Simulation summary

When Cd2SCl2 in P-3m1 is calculated with hybrid DFT (HSE06), the calculated E_g (direct) is 3.11 eV.
When Ga2InTe3 in #12 is calculated with hybrid DFT (HSE06), the calculated E_g (direct) is 1.76 eV.
We ran hybrid DFT (HSE06) on F6O2RuV in #5 and found that its calculated E_g (direct) is 2.20 eV and its calculated band gap including spin-orbit coupling is 2.16 eV.
We ran hybrid DFT (HSE06) on Li2O8Sr3 in #12 and found that its calculated E_g (direct) is 5.04 eV, its calculated band gap including spin-orbit coupling is 5.03 eV, its density is 4.11 g/cm3 and its formation energy with respect to competing phases is 49 meV atom⁻¹.
We ran hybrid DFT (HSE06) on PdRb2S12Si5 in #85 and found that its calculated E_g (direct) is 2.70 eV.
When C6FeMn2N6 in #162 is calculated with hybrid DFT (HSE06), the calculated E_g (direct) is 4.93 eV.
We ran hybrid DFT (HSE06) on B2GaO6Sc in #148 and found that its calculated E_g (direct) is 6.67 eV.
When Ca8Ga12O25(O2) in Amm2 is calculated with hybrid DFT (HSE06), the calculated E_g (direct) is 4.19 eV, the calculated band gap including spin-orbit coupling is 4.19 eV, the density is 3.55 g/cm3 and the formation energy with respect to competing phases is 31 meV atom⁻¹.
We ran hybrid DFT (HSE06) on LuO6Sc3 in #146 and found that its calculated E_g (direct) is 6.29 eV.
When S2Ta in #40 is calculated with r2SCAN+rVV10, the calculated E_g (direct) is 0.13 eV.
When Rb4CaF6 in R-3c is calculated with hybrid DFT (HSE06), the calculated E_g (direct) is 8.11 eV.
When VO(AsO4) in P-1 is calculated with hybrid DFT (HSE06), the calculated E_g (direct) is 4.00 eV and the calculated band gap including spin-orbit coupling is 4.00 eV.